## MoVC$_2$ (P$\bar{3}$m1)
LDA results
remark: without LO-TO splitting
highest zone-center phonon: 704 cm⁻¹

## Sc$_5$Sb$_4$S (I4/mmm)
PBEsol results
remark: without LO-TO splitting
highest zone-center phonon: 327 cm⁻¹

## Nb4B2SnAs (P-6m2)
PBEsol results
remark: without LO-TO splitting
highest zone-center phonon: 630 cm⁻¹

## Cd$_2$HgSSe$_2$ (Cmc2$_1$)
Stillinger-Weber (force field) results
remark: without LO-TO splitting
highest zone-center phonon: 350 cm⁻¹

## VCoSi (R$\bar{3}$m)
SevenNet-0 (machine-learned potential) results
remark: without LO-TO splitting
highest zone-center phonon: 301 cm⁻¹

## Cu$_8$GaAl$_2$ (P$\bar{1}$)
PET-MAD-S 1.6 (machine-learned potential) results
remark: without LO-TO splitting
highest zone-center phonon: 327 cm⁻¹

## GeRhTe$_3$ (R$\bar{3}$)
rVV10 results
remark: doubtful: it relaxed to a cell whose proportions differ from the given one's by over 8%; without LO-TO splitting
highest zone-center phonon: 259 cm⁻¹

## Sn$_4$S$_5$ (I4/m)
PET-OMAD-S (machine-learned potential) results
remark: without LO-TO splitting
highest zone-center phonon: 212 cm⁻¹